Calculated properties

## ordered Sc2Al0.5In0.5Si2 in P4/m
HSEsol results
density of electronic states g(E) within roughly 0.4 eV on either side of the Fermi level: 0.281 states/eV per atom

## Zr6NO in R-3, selenium atom occupying a nitrogen lattice site (Se_N), 1 in every 4 substituted
HSE06 hybrid DFT results
density of electronic states g(E) within roughly 0.4 eV on either side of the Fermi level: 0.384 states/eV per atom

## Zr6FeSn2 in P-62m
DFT-LDA results
density of electronic states g(E) within roughly 0.4 eV on either side of the Fermi level: 1.064 states/eV per atom

## PuGa3 in P63/mmc
HSE06 hybrid DFT results
remark: not the ground state
density of electronic states g(E) within roughly 0.4 eV on either side of the Fermi level: 0.318 states/eV per atom
spin polarisation near the Fermi level: 10.34 %
largest local magnetic moment (spin contribution): 4.747 Bohr magnetons